DFT results

crystal	space group	case	method	remark	result
SiO2(101) (α-cristobalite, single SiOH: 4.9 nm⁻²)	-	C atom (in C4H13N2OZr; bonded to 3 H and N; C-N 1.47 Å; one of 3 alike) of the adsorbed product of the step O-Zr(NMe2)3* + H2O → O-Zr(NMe2)2(OH)* + HNMe2 (earlier: Zr(NMe2)4 binds at O-H and loses NMe2 as HNMe2), surface coverage 0.61 nm⁻²	r2SCAN on r2SCAN+rVV10 geometries	the product may have lower forms	Bader charge of C (ground state) 0.34 e; Bader charge of C (with the core hole, counting its charge) -0.78 e; adsorbate's gain of Bader electrons with the core hole (which overstates the charge transfer) 0.10; range of the initial-state C 1s shifts over the like atoms (highest less lowest) 0.17 eV
clean TiN(100) slab	-	C atom (bonded to 3 H and Si; one of 2 alike) of intact adsorbed SiMe2(NMe2)2, surface coverage 0.86 nm⁻²	r2SCAN on r2SCAN+rVV10 geometries	-	Bader charge of C (ground state) -0.75 e
a-HfO2 with OH coverage of 6.7 nm⁻²	-	C atom (bonded to 3 H and N; one of 8 alike) of intact adsorbed Sn(NMe2)4, surface coverage 0.84 nm⁻²	r2SCAN on r2SCAN+rVV10 geometries	one small patch, and a learned potential made the glass; at best metastable, as a reacted form is lower; a bond of the surface opens	Bader charge of C (ground state) 0.46 e; Bader charge of C (with the core hole, counting its charge) -0.71 e; adsorbate's gain of Bader electrons with the core hole (which overstates the charge transfer) 0.11; range of the initial-state C 1s shifts over the like atoms (highest less lowest) 0.62 eV
bare Ru(0001) slab	-	C atom (bonded to 3 H and C; C-C 1.51 Å) of intact adsorbed Si(OEt)4, surface coverage 0.99 nm⁻²	r2SCAN on r2SCAN+rVV10 geometries	-	Bader charge of C (ground state) 0.10 e
bare α-Al2O3(0001)	-	C atom (in C3H5O2; bonded to 2 H and 2 C) of reacted EtCOOH (split into C3H5O2 (on Al) and H (on O)), coverage 0.73 per nm²	r2SCAN on r2SCAN+rVV10 geometries	other products may be lower	Bader charge of C (ground state) 0.01 e; Bader charge of C (with the core hole, counting its charge) -1.07 e; adsorbate's gain of Bader electrons with the core hole (which overstates the charge transfer) 0.07
bare Al(111)	-	C atom (in C2H6In; bonded to 3 H and In; one of 2 alike) of reacted InMe3 (split into C2H6In (on Al) and CH3 (on Al)), coverage 0.91 per nm²	r2SCAN on r2SCAN+rVV10 geometries	other products may be lower	Bader charge of C (ground state) -0.36 e; Bader charge of C (with the core hole, counting its charge) -1.22 e; adsorbate's gain of Bader electrons with the core hole (which overstates the charge transfer) 0.70
Mo	Im-3m	C trapped at a vacancy, C next to 5 Mo	r²SCAN	-	Bader charge of C -1.30 e; Bader volume of C 10.7 Å³
bare Pnma-NiSi(010) (shortest cell edge along b)	-	C atom (in C6H18N3Si; bonded to 3 H and N; one of 6 alike) of reacted SiH(NMe2)3 (split into C6H18N3Si (on Si) and H (on Ni)), surface coverage 0.89 nm⁻²	r2SCAN on r2SCAN+rVV10 geometries	the thin slab distorts; the surface is metastable, as it has a lower form; other products may be lower; the hole is probably overscreened in this small cell	Bader charge of C (with the core hole, counting its charge) -0.79 e; adsorbate's gain of Bader electrons with the core hole (which overstates the charge transfer) 0.57
GaAs (110) face with all top gallium sites singly occupied by OH and all top arsenic sites singly occupied by hydrogen	-	C atom (in C6H18HfN3; bonded to 3 H and N; one of 6 alike) of the adsorbed product of the step O-H* + Hf(NMe2)4 → O-Hf(NMe2)3* + HNMe2, surface coverage 0.74 nm⁻²	r2SCAN on r2SCAN+rVV10 geometries	the surface is metastable, as it has a lower form; the product may have lower forms	Bader charge of C (ground state) 0.39 e; Bader charge of C (with the core hole, counting its charge) -0.75 e; adsorbate's gain of Bader electrons with the core hole (which overstates the charge transfer) 0.10; range of the initial-state C 1s shifts over the like atoms (highest less lowest) 0.30 eV
a-InGaZnO4 with OH coverage of 6.9 nm⁻²	-	C atom (in C6H17N2OZr; bonded to 3 H and N; one of 2 alike) of the adsorbed product of the step O-Zr(NEtMe)3* + H2O → O-Zr(NEtMe)2(OH)* + HNEtMe (earlier: Zr(NEtMe)4 binds at O-H and loses NEtMe as HNEtMe), surface coverage 0.86 nm⁻²	r2SCAN on r2SCAN+rVV10 geometries	one small patch, and a learned potential made the glass; the surface is metastable, as it has a lower form; the product may have lower forms	Bader charge of C (ground state) 0.29 e; Bader charge of C (with the core hole, counting its charge) -0.78 e; adsorbate's gain of Bader electrons with the core hole (which overstates the charge transfer) 0.16
TiAl3	I4/mmm, no. 139	V_Al–C complex, lowest-energy Al site, C coordinated by 2 Ti and 3 Al	r²SCAN	-	Bader charge of C -2.55 e; Bader volume of C 17.8 Å³
bare Ir(111) slab	-	C atom (bonded to 3 H and C) of intact adsorbed EtOH, surface coverage 0.98 nm⁻²	r2SCAN on r2SCAN+rVV10 geometries	-	Bader charge of C (ground state) 0.02 e; Bader charge of C (with the core hole, counting its charge) -1.12 e; adsorbate's gain of Bader electrons with the core hole (which overstates the charge transfer) 0.30